{"compound": "bare amorphous Al2O3", "system": "one impact of a neutral 25 eV Ar atom, incident along the normal, on a line that passes 0.83 Å from O 1.5 Å below the top and 1.21 Å from Al 1.9 Å below the top, slab at 0 K", "method": "PBEsol on r2SCAN geometries", "remark": "not checked against measurements; one trajectory, not a mean; a learned potential made the glass", "permanent energy change of the relaxed substrate and any sputtered or scattered species at rest, referenced to the unbombarded substrate and free projectile [eV]": 1.04}
{"compound": "bare Ru(0001)", "system": "one impact of a neutral 50 eV Ar atom, incident along the normal, on a line that passes 0.77 Å from Ru at the top and 1.30 Å from Ru 2.0 Å below the top, slab at 0 K", "method": "DFT-r2SCAN", "remark": "not checked against measurements; one trajectory, not a mean", "permanent energy change of the relaxed substrate and any sputtered or scattered species at rest, referenced to the unbombarded substrate and free projectile [eV]": 3.77}
{"compound": "pristine Si0.5Ge0.5(100) in the p(2×2) asymmetric-dimer configuration", "system": "one impact of a neutral 15 eV Ar atom, perpendicular impact, aimed 0.80 Å laterally from a surface Ge atom at the very top and 1.81 Å from a deeper Ge atom 1.5 Å beneath the top, 0 K slab", "method": "RPBE on r2SCAN geometries", "remark": "not checked against measurements; one trajectory, not a mean", "permanent energy change of the relaxed substrate and any sputtered or scattered species at rest, referenced to the unbombarded substrate and free projectile [eV]": 0.46}
{"compound": "monolayer of MoS2", "system": "one impact of a neutral 25 eV Ar atom, incident along the normal, aimed at a point 0.1 Å from the highest atom, which is S, on a line that passes 0.10 Å from S at the top and 1.73 Å from Mo 1.6 Å below the top, slab at 0 K", "method": "PBEsol on r2SCAN geometries", "remark": "not checked against measurements; one trajectory, not a mean", "permanent energy change of the relaxed substrate and any sputtered or scattered species at rest, referenced to the unbombarded substrate and free projectile [eV]": 6.39}
{"compound": "α-quartz SiO2(0001) with 9.7 geminal silanols/nm² and 2.8 added HF/nm²", "system": "one impact of a neutral 50 eV Ar atom, incident along the normal, on a line that passes 1.49 Å from H 2.4 Å above the top and 1.65 Å from O 1.6 Å above the top, slab at 0 K", "method": "DFT-r2SCAN", "remark": "not checked against measurements; a longer run might end differently; one trajectory, not a mean", "lasting energy change of the relaxed slab holding the Ar and whatever left it, at rest, relative to the untouched slab and the free projectile [eV]": 2.34}